Simulation summary

When K2HgSnSe4 (I-42m) is calculated with r²SCAN+rVV10, the density ρ is 5.28 g/cm^3, the formation energy with respect to competing phases is -26 meV atom⁻¹ and the cohesive energy (E_coh) is 2.99 eV atom⁻¹. Experiment gives K2HgSnSe4 (tetragonal) a density of 5.256 g/cm³ (calculated from X-ray cell).
We ran r²SCAN+rVV10 on rhombohedral HgPd2Se3 (R-3m, rhombohedral) and found that its heat of formation is -0.3 eV atom⁻¹.
We ran r²SCAN on tetragonal VPt8 (I4/mmm, tetragonal) and found that its V/N is 15 A^3/atom.
We ran r²SCAN on tetragonal YAu8 (I4/mmm, tetragonal) and found that its density ρ is 16.55 g/cm^3, its formation energy with respect to competing phases is 62 meV atom⁻¹, its cohesive energy (E_coh) is 3.79 eV atom⁻¹ and its density of states at the Fermi level is 0.32 per eV per atom.
When orthorhombic Co2Ni2BeB4 (Immm, orthorhombic) is calculated with PBEsol, quasi-harmonic to first order, the PBEsol coefficient of linear thermal expansion (CLTE) at room temperature, averaged over the three axes is 7.2 ×10⁻⁶ K⁻¹, the average αL (PBEsol, 300–1000 K) is 9.1 ×10⁻⁶ K⁻¹, the average Grüneisen parameter at room temperature (PBEsol) is 1.26 and the PBEsol temperature derivative of pressure at constant volume at room temperature is 4.70 MPa/K.
When monoclinic PON (C2, monoclinic) is calculated with r²SCAN, the calculated VBM–CBM gap is 6.0 eV.
When KNaRhH5 (Amm2) is calculated with r²SCAN, the calculated VBM–CBM gap is 1.4 eV.
We ran r²SCAN+rVV10 on Cs2TiN2 (Ibam) and found that its magnetization M is 0.0 μB per atom.